Task: estimate the DFT (r2SCAN) result for Hf2BaN3 (No. 63).
Answer: bulk elastic modulus 128 GPa

Q: What does DFT (r2SCAN) give for MgSeO4·3H2O (No. 198)?
A: The bulk elastic modulus is 39 GPa.